Relaxed structures from a DFT study of an ordered monolayer of the carboxylic acid C9H18O2 (R-COOH → RCOO* + ½ H2, R = octyl) on bare Al(111)

They can include metastable forms, forms that only their symmetry keeps from distorting, and reference structures, such as a clean host or a free molecule. Many lattices were held, and may come from another functional. Learned potentials proposed many of the starting structures, and made any amorphous part.

A slab (12 Al, 9 C, 17 H and 2 O atoms), relaxed in rev-vdW-DF2 with the first 6 atoms held:
40
Lattice="-4.2304 -2.4424 0 0 -4.8848 0 0 0 36" pbc="T T F"
Al -2.82 -3.257 1
Al 0 -3.257 1
Al -1.41 -0.814 1
Al -1.41 -4.071 3.303
Al -2.82 -1.628 3.303
Al 0 -1.628 3.303
Al -2.851 -4.866 5.692
Al -4.2 -2.427 5.694
Al -1.414 -2.489 5.762
Al -1.413 -5.653 7.911
Al -4.217 -5.646 8.195
Al -2.835 -3.204 8.261
O -0.259 -3.242 10.088
O -2.52 -3.26 10.174
C -1.367 -3.336 10.725
H -2.491 -5.334 12.214
C -1.27 -3.553 12.211
H -0.28 -4 12.397
H -1.252 -2.555 12.695
C -2.37 -4.418 12.823
H -3.339 -3.891 12.767
H -1.034 -5.28 14.282
C -2.023 -4.778 14.268
H -3.187 -6.599 14.378
H -1.89 -3.85 14.858
C -3.033 -5.678 14.973
H -4.019 -5.175 15.012
H -1.607 -1.675 16.335
C -2.593 -6.057 16.387
H -3.755 -2.992 16.527
H -2.427 -5.136 16.979
C -3.577 -2.076 17.124
H -0.329 -4.011 17.194
H -2.135 -2.99 18.45
C -3.107 -2.469 18.526
H -0.074 -1.839 18.705
H -2.914 -6.439 19.115
C -4.108 -3.352 19.265
H -0.842 -5.275 19.391
H -3.747 -3.634 20.267

A slab (12 Al, 9 C, 17 H and 2 O atoms), relaxed in rev-vdW-DF2 with the first 6 atoms held:
40
Lattice="-4.2304 -2.4424 0 0 -4.8848 0 0 0 36" pbc="T T F"
Al -2.82 -3.257 1
Al 0 -3.257 1
Al -1.41 -0.814 1
Al -1.41 -4.071 3.303
Al -2.82 -1.628 3.303
Al 0 -1.628 3.303
Al -2.795 -4.864 5.695
Al -0.009 -0.032 5.698
Al -1.454 -2.413 5.766
Al -4.2 -5.717 7.913
Al -2.805 -3.285 8.201
Al -1.38 -0.817 8.259
O -2.647 -3.057 10.096
O -1.511 -1.099 10.175
C -2.068 -2.108 10.733
H -0.012 -4.622 12.232
C -2.079 -2.211 12.232
H -1.928 -3.274 12.48
H -3.502 -5.535 12.743
H -1.245 -1.627 12.652
C -3.418 -6.634 12.831
H -3.461 -3.294 14.333
C -3.541 -2.19 14.291
H -1.471 -4.557 14.395
H -2.676 -1.806 14.867
C -0.602 -4.208 14.986
H -0.67 -3.103 15.004
C -0.708 -4.756 16.409
H -0.642 -0.976 16.375
H -2.865 -4.668 16.544
H -4.061 -6.865 16.996
C -1.986 -4.353 17.139
H -2.043 -3.249 17.2
H -2.045 -6.05 18.474
C -2.086 -4.947 18.545
H -0.025 -2.388 18.736
H -1.197 -4.649 19.13
C -3.351 -4.529 19.289
H -3.391 -3.434 19.415
H -3.403 -4.982 20.292

A slab (12 Al, 9 C, 17 H and 2 O atoms), relaxed in rev-vdW-DF2 with the first 6 atoms held:
40
Lattice="-4.2304 -2.4424 0 0 -4.8848 0 0 0 36" pbc="T T F"
Al -2.82 -3.257 1
Al 0 -3.257 1
Al -1.41 -0.814 1
Al -1.41 -4.071 3.303
Al -2.82 -1.628 3.303
Al 0 -1.628 3.303
Al -2.788 -4.864 5.703
Al -4.227 -2.477 5.697
Al -1.452 -2.419 5.754
Al -4.21 -5.713 7.906
Al -1.357 -0.826 8.215
Al -2.787 -3.296 8.266
O -1.619 -1.001 10.107
O -2.781 -2.938 10.178
C -2.413 -1.824 10.691
H -3.906 -5.622 11.608
C -3.047 -6.231 11.968
H -2.355 -5.519 12.442
H -4.143 -3.147 12.435
H -1.837 -3.746 13.035
C -3.523 -2.398 12.959
H -4.174 -6.781 13.692
C -2.391 -3.084 13.721
H -1.664 -2.322 14.062
H -3.697 -4.563 14.619
C -2.91 -3.853 14.939
H -1.425 -5.415 15.106
H -3.408 -3.132 15.612
C -1.846 -4.607 15.729
H -1.003 -3.923 15.952
H -3.231 -5.857 16.83
C -2.366 -5.198 17.041
H -0.951 -1.936 17.184
H -2.752 -4.383 17.681
C -1.311 -1.102 17.812
H -0.434 -0.45 17.986
H -2.667 -2.327 19.006
C -1.814 -1.643 19.149
H -1.027 -2.2 19.683
H -2.153 -5.71 19.806

A slab (28 Al, 18 C, 34 H and 4 O atoms), relaxed in rev-vdW-DF2 with the first 14 atoms held:
84
Lattice="-9.8709 -2.4424 0 0 -4.8848 0 0 0 36" pbc="T T F"
Al -7.051 -5.699 1
Al -4.23 -5.699 1
Al -8.461 -3.257 1
Al -5.641 -3.257 1
Al -2.82 -3.257 1
Al 0 -3.257 1
Al -1.41 -0.814 1
Al -8.461 -6.513 3.303
Al -7.051 -4.071 3.303
Al -4.23 -4.071 3.303
Al -1.41 -4.071 3.303
Al -5.641 -1.628 3.303
Al -2.82 -1.628 3.303
Al 0 -1.628 3.303
Al -9.863 -7.31 5.602
Al -8.471 -4.916 5.625
Al -5.688 -4.859 5.608
Al -2.832 -4.862 5.589
Al -4.228 -2.464 5.61
Al -1.412 -2.48 5.641
Al -7.012 -2.413 5.694
Al -1.43 -0.794 7.834
Al -4.255 -5.66 7.851
Al -8.493 -3.29 7.898
Al -7.101 -5.703 8.226
Al -5.639 -3.266 8.159
Al -2.841 -3.23 8.167
Al -0.028 -3.267 8.255
O -6.938 -5.988 10.129
O -2.612 -3.24 10.078
O -5.779 -3.046 10.054
O -0.351 -3.327 10.165
C -1.509 -3.38 10.712
C -6.379 -2.11 10.69
H -7.577 -4.131 11.903
H -2.714 -5.481 11.977
C -1.591 -3.643 12.193
H -8.614 -2.737 12.235
C -6.493 -2.27 12.178
H -3.713 -4.069 12.298
H -0.628 -4.07 12.519
C -7.66 -3.218 12.52
C -2.761 -4.553 12.58
H -5.553 -2.709 12.551
H -6.641 -6.172 12.653
H -1.687 -2.665 12.705
H -8.755 -5.428 13.769
H -3.835 -1.863 13.879
C -7.656 -3.581 14.003
C -2.741 -4.893 14.068
H -9.76 -4.05 14.223
H -4.844 -5.359 14.297
H -6.683 -4.048 14.254
H -1.768 -0.471 14.325
C -8.78 -4.529 14.414
C -3.863 -5.833 14.502
H -7.708 -2.66 14.616
H -2.789 -3.96 14.663
H -9.801 -6.793 15.687
H -4.895 -3.183 15.795
C -8.687 -4.947 15.881
C -3.777 -1.337 15.977
H -7.705 -5.429 16.055
H -0.91 -2.968 16.178
H -2.797 -1.816 16.166
C -9.797 -5.893 16.333
H -5.873 -1.795 16.278
C -4.889 -2.279 16.436
H -8.69 -4.043 16.521
H -3.788 -5.308 16.601
H -0.927 -0.851 17.623
H -5.905 -4.547 17.736
C -9.665 -6.321 17.795
H -8.681 -6.804 17.94
C -4.757 -2.698 17.9
H -3.775 -3.185 18.047
C -0.905 -4.826 18.245
H -1.893 -4.345 18.155
H -6.857 -3.149 18.276
H -9.657 -5.422 18.439
C -5.872 -3.637 18.358
H -4.743 -1.795 18.538
H -0.779 -0.251 19.293
H -5.739 -3.949 19.405

A slab (28 Al, 18 C, 34 H and 4 O atoms), relaxed in rev-vdW-DF2 with the first 14 atoms held:
84
Lattice="-5.6405 -4.8848 0 1.4101 -7.3272 0 0 0 36" pbc="T T F"
Al -4.23 -10.584 1
Al -2.82 -8.141 1
Al 0 -8.141 1
Al -4.23 -5.699 1
Al -1.41 -5.699 1
Al -2.82 -3.257 1
Al 0 -3.257 1
Al -4.23 -8.956 3.303
Al -1.41 -8.956 3.303
Al -2.82 -6.513 3.303
Al 0 -6.513 3.303
Al -4.23 -4.071 3.303
Al -1.41 -4.071 3.303
Al 0 -1.628 3.303
Al -4.202 -7.325 5.645
Al -1.441 -7.339 5.621
Al -5.618 -4.889 5.62
Al -2.833 -4.907 5.633
Al -1.429 -2.449 5.608
Al -2.856 -9.759 5.669
Al -0.012 -4.942 5.656
Al -0.003 -3.27 7.833
Al -0.02 -8.199 7.886
Al -2.841 -3.273 7.963
Al -4.212 -10.652 8.144
Al -1.412 -5.735 8.075
Al -4.235 -5.746 8.195
Al -2.814 -8.189 8.359
O -1.124 -5.641 9.976
O -4.507 -10.578 10.051
O -4.184 -5.945 10.107
O -3.037 -7.888 10.271
C -0.009 -5.539 10.599
C -3.611 -6.864 10.788
H -0.625 -3.08 11.686
H -1.993 -4.183 11.775
C -0.081 -5.151 12.048
C -1.019 -3.953 12.242
C -3.622 -6.728 12.296
H 0.938 -4.947 12.411
H -4.202 -4.647 12.367
H 0.092 -0.883 12.443
H -2.572 -6.575 12.61
H -0.464 -6.019 12.62
H -3.906 -7.708 12.721
C -4.521 -5.604 12.816
H -1.753 -10.031 13.442
H -0.422 -8.875 13.421
C -1.215 -3.604 13.711
C -2.201 -2.458 13.932
H -0.242 -3.352 14.176
C -4.539 -5.491 14.344
H -1.573 -4.503 14.252
H -3.727 -10.742 14.409
H 0.569 -6.998 14.436
H -3.513 -5.311 14.718
C -4.057 -11.706 14.841
H -4.852 -6.455 14.787
H -2.964 -8.566 15.212
H -1.616 -7.425 15.202
C -2.428 -2.169 15.412
C -1.987 -8.349 15.688
H -2.801 -3.087 15.906
H -1.456 -1.948 15.894
H -4.751 -9.479 16.339
H -0.461 -5.726 16.335
C -4.157 -11.561 16.361
C 0.537 -5.547 16.779
H -4.563 -4.051 16.789
H -0.272 -0.302 16.805
H -4.139 -7.131 17.05
H -2.773 -6.001 17.033
C -2.189 -8.096 17.183
C -3.141 -6.941 17.477
H -1.206 -7.9 17.648
H -2.565 -9.022 17.656
C 0.391 -5.379 18.292
H -1.562 -4.399 18.267
H -0.187 -3.272 18.28
H -3.264 -6.776 18.56
H -4.254 -10.09 18.739
H 0.024 -6.324 18.732
C -0.551 -4.235 18.675
H -0.643 -4.135 19.767

A slab (28 Al, 18 C, 34 H and 4 O atoms), relaxed in rev-vdW-DF2 with the first 14 atoms held:
84
Lattice="-9.8709 -2.4424 0 0 -4.8848 0 0 0 36" pbc="T T F"
Al -7.051 -5.699 1
Al -4.23 -5.699 1
Al -8.461 -3.257 1
Al -5.641 -3.257 1
Al -2.82 -3.257 1
Al 0 -3.257 1
Al -1.41 -0.814 1
Al -8.461 -6.513 3.303
Al -7.051 -4.071 3.303
Al -4.23 -4.071 3.303
Al -1.41 -4.071 3.303
Al -5.641 -1.628 3.303
Al -2.82 -1.628 3.303
Al 0 -1.628 3.303
Al -8.466 -4.924 5.639
Al -5.655 -4.916 5.625
Al -2.87 -4.865 5.609
Al -0.01 -4.867 5.584
Al -1.407 -2.472 5.614
Al -7.041 -2.429 5.603
Al -4.194 -2.416 5.692
Al -8.476 -3.243 7.83
Al -1.422 -0.787 7.844
Al -5.665 -3.294 7.909
Al -2.824 -3.279 8.14
Al -7.071 -5.744 8.221
Al -4.285 -5.71 8.249
Al -0.015 -3.273 8.198
O -2.898 -3.023 10.029
O -9.629 -5.588 10.114
O -7.366 -5.641 10.127
O -4.019 -1.064 10.145
C -8.497 -5.499 10.708
C -3.352 -2.018 10.68
H -1.871 -5.05 12.01
H -7.248 -3.427 11.954
C -8.5 -5.178 12.181
C -3.056 -1.973 12.153
H -2.269 -2.717 12.342
H -9.46 -4.685 12.412
H -6.372 -4.87 12.46
H -3.498 -4.795 12.648
C -7.313 -4.312 12.616
H -8.499 -6.138 12.737
C -2.637 -5.484 12.681
H -3.961 -2.32 12.69
H -6.181 -2.113 13.863
C -7.44 -3.862 14.071
H -0.951 -3.765 14.086
H -1.212 -1.406 14.084
C -2.084 -0.724 14.101
H -8.391 -3.306 14.2
H -5.332 -3.548 14.456
C -6.282 -2.983 14.542
H -7.519 -4.749 14.731
H -2.835 -1.219 14.746
C -1.661 -4.294 14.751
H -2.538 -3.627 14.853
H -5.178 -5.634 15.792
C -6.454 -2.489 15.979
H -0.132 -0.281 16.005
C -1.012 -4.503 16.119
H -7.403 -1.922 16.056
H -9.749 -5.103 16.158
H -4.354 -2.188 16.409
C -5.302 -1.616 16.473
H -6.568 -3.36 16.654
H -1.716 -5.05 16.774
C -0.58 -3.214 16.813
H -1.457 -2.551 16.942
H -4.163 -4.272 17.732
C -5.493 -5.996 17.904
H -8.93 -6.579 18.036
H -6.433 -5.417 17.961
C -9.79 -5.899 18.17
H -8.602 -4.072 18.221
H -3.389 -5.722 18.412
C -4.326 -5.14 18.395
H -5.628 -1.977 18.579
H -0.629 -3.99 18.828
C -9.325 -4.616 18.852
H -0.301 -1.494 19.039
H -4.501 -4.758 19.413
H -8.839 -4.821 19.819

A slab (16 Al, 9 C, 17 H and 2 O atoms), relaxed in rev-vdW-DF2 with the first 8 atoms held:
44
Lattice="-5.6405 0 0 0 -4.8848 0 0 0 36" pbc="T T F"
Al -2.82 -3.257 1
Al 0 -3.257 1
Al -4.23 -0.814 1
Al -1.41 -0.814 1
Al -4.23 -4.071 3.303
Al -1.41 -4.071 3.303
Al -2.82 -1.628 3.303
Al 0 -1.628 3.303
Al -1.427 -2.451 5.64
Al -5.626 -0.011 5.635
Al -2.857 -4.844 5.727
Al -4.196 -2.407 5.651
Al -5.617 -3.264 7.874
Al -1.392 -0.859 7.913
Al -2.772 -3.272 8.218
Al -4.223 -0.839 8.201
O -2.943 -3.534 10.113
O -4.194 -0.535 10.11
C -3.667 -4.414 10.704
H -5.031 -2.356 11.609
H -0.463 -3.737 11.879
C -3.987 -4.183 12.152
C -5.199 -3.23 12.264
H -3.112 -3.716 12.631
H -4.198 -0.258 12.65
H -0.805 -0.927 13.194
H -1.88 -2.274 13.562
C -5.412 -2.764 13.705
C -0.937 -1.788 13.878
H -4.482 -2.28 14.064
H -5.564 -3.639 14.365
H -2.158 -4.355 14.864
C -1.074 -1.291 15.319
H -3.193 -0.844 15.262
C -2.248 -0.339 15.545
H -0.134 -0.787 15.616
H -1.172 -2.161 15.996
H -3.504 -2.925 16.534
C -2.355 -4.726 16.988
H -4.497 -4.316 17.018
C -3.545 -3.794 17.212
H -1.417 -4.207 17.261
H -2.429 -0.71 17.667
H -3.578 -3.414 18.245

A slab (16 Al, 9 C, 17 H and 2 O atoms), relaxed in rev-vdW-DF2 with the first 8 atoms held:
44
Lattice="2.8203 4.8848 0 -2.8203 4.8848 0 0 0 36" pbc="T T F"
Al 0 1.628 1
Al -1.41 4.071 1
Al 1.41 4.071 1
Al 0 6.513 1
Al 0 3.257 3.303
Al -1.41 5.699 3.303
Al 1.41 5.699 3.303
Al 0 8.141 3.303
Al 1.415 2.456 5.647
Al 0.002 4.852 5.724
Al 1.399 7.337 5.652
Al -0.003 9.755 5.663
Al -0.009 1.665 7.912
Al -0.007 6.599 7.953
Al -1.438 4.148 8.282
Al 1.417 4.14 8.369
O -1.162 4.004 10.175
O 1.093 3.953 10.258
C -0.063 3.71 10.762
H 0.781 6.932 11.639
H 0.505 2.05 11.902
C -0.126 2.948 12.059
C 1.284 7.432 12.487
H 0.686 8.339 12.696
H 0.394 3.533 12.84
H -0.671 5.663 13.347
H 1.861 5.588 13.453
C 1.293 6.507 13.703
C -0.108 6.124 14.183
H -0.667 7.043 14.449
H -0.975 2.1 14.536
H 0.452 4.249 15.108
H -2.075 4.353 15.061
C -0.096 5.174 15.38
C -1.49 4.804 15.887
H 0.484 5.632 16.204
H -2.033 5.727 16.172
H -0.932 2.921 16.792
H -0.655 7.916 16.78
C -1.471 3.845 17.078
C -0.051 8.376 17.58
H -0.883 4.296 17.898
H 2.232 4.393 17.919
H -0.016 7.669 18.424

A slab (16 Al, 9 C, 17 H and 2 O atoms), relaxed in rev-vdW-DF2 with the first 8 atoms held:
44
Lattice="-5.6405 0 0 0 -4.8848 0 0 0 36" pbc="T T F"
Al -2.82 -3.257 1
Al 0 -3.257 1
Al -4.23 -0.814 1
Al -1.41 -0.814 1
Al -4.23 -4.071 3.303
Al -1.41 -4.071 3.303
Al -2.82 -1.628 3.303
Al 0 -1.628 3.303
Al -4.223 -2.41 5.636
Al -1.413 -2.409 5.636
Al -2.818 -0.01 5.668
Al -0.001 -0.031 5.709
Al -5.637 -3.198 7.846
Al -2.809 -3.219 7.93
Al -4.203 -0.807 8.189
Al -1.42 -0.801 8.247
O -4.485 -0.637 10.082
O -1.104 -0.606 10.141
C -5.596 -0.368 10.659
H -3.819 -3.356 11.497
H -0.683 -3.755 11.946
C -5.552 -4.548 11.99
C -4.18 -3.974 12.342
H -3.449 -4.796 12.445
H -0.265 -0.369 12.767
H -2.413 -2.021 13.164
H -4.917 -2.285 13.476
C -4.215 -3.13 13.615
C -2.843 -2.587 14.016
H -2.154 -3.435 14.199
H -4.628 -3.728 14.451
H -1.042 -0.628 14.886
H -3.552 -0.827 15.057
C -2.891 -1.693 15.256
C -1.521 -1.193 15.711
H -0.859 -2.059 15.908
H -3.368 -2.25 16.087
H -5.336 -4.138 16.624
H -2.226 -4.318 16.751
C -1.579 -0.307 16.956
C -0.2 -4.717 17.416
H -5.188 -0.687 17.662
H -2.071 -0.865 17.774
H -0.266 -4.075 18.308
